Calculated properties

According to r²SCAN+rVV10, C₃Ge₂Si (space group P3m1, #156) has a theoretical band gap of 1.71 eV.
At the DFT (LDA) level, HfTi₂Ag₃ (space group P4/mmm, #123) (at the lattice parameters of HfTi₂Zn₃) shows a theoretical band gap of 0.00 eV.
At the hybrid DFT (HSE06) level, SrCaRh₂Zn (space group Imm2, #44) shows a theoretical band gap of 0.00 eV.
Experiment gives unstrained GaS (P63/mmc) a band gap of 2.5 eV. At the RS-DDH level, GaS (space group Pnnm, #58) (uniaxial strain ε = -1% along [100]) shows a theoretical band gap of 2.85 eV.
At the HSE03 level, ZrVCr₄ (space group F4̄3m, #216) shows a theoretical band gap of 0.00 eV.
At the mBEEF level, Sr₂PdGa₃ (space group Pmm2, #25) shows a theoretical band gap of 0.00 eV.
According to hybrid DFT (HSE06), Ti₄W (space group R3̄m, #166) has a theoretical band gap of 0.00 eV.
At the hybrid DFT (HSE06) level, In2GaAsPSb (space group Cm) (+3.38% shear strain between [100] and [010]) shows a theoretical band gap of 0.44 eV.
At the hybrid DFT (HSE06) level, Ba4Si2SeS7 (space group P1) shows a theoretical band gap of 3.87 eV.
At the DFT (LDA) level, ordered Ba₀.₂Ca₀.₈Te (space group C2/m, #12) shows a theoretical band gap of 1.27 eV.
According to HSE03+SOC, PbGe (space group Imm2) has a theoretical band gap of 0.00 eV.
At the hybrid DFT (HSE06) level, Cd₂Si₂BiAs₃ (space group C2, #5) shows a theoretical band gap of 0.63 eV.
At the r²SCAN+D3(BJ)-ATM level, Al3PBi2 (space group P3m1) shows a theoretical band gap of 0.00 eV.
According to DD-RSH-CAM, BeZnS₂ (space group R3m, #160) (biaxially strained by +0.8% in the (0001) plane) has a theoretical band gap of 4.49 eV.
According to optB86b-vdW, MoRh₂Cu (space group I4/mmm, #139) has a theoretical band gap of 0.00 eV.
At the r²SCAN+SOC level, Na₃AlP₂ (space group Ibam, #72) shows a theoretical band gap of 1.87 eV.